We ran PBE0-D3(BJ) on r2SCAN+rVV10 geometries on one Cl2 molecule in Si4O5N2 with an amorphous structure (bottleneck geometry for a single cell: centre to nearest atom of the empty glass 1.95 Å, ring composition 6 Si, 1 N and 5 O, shortest guest–glass separation Cl···O 2.65 Å) (remark: not checked against measurements; a learned potential made the glass; for the intact gas, which may also react with the glass) and found that its energy barrier for permeation from the gas phase to the highest saddle point on the most favourable path through the glass is 2.56 eV and its activation energy for diffusion, from the most stable site to the top of the easiest path through the glass is 3.04 eV.